Q: What does GGA-PBEsol give for Ca3MgNb2N6 [P1, triclinic]?
A: The longitudinal speed of sound in a polycrystal is 6.648 km/s, the transverse speed of sound in a polycrystal is 3.452 km/s and the elastic Debye temperature is 472.1 K.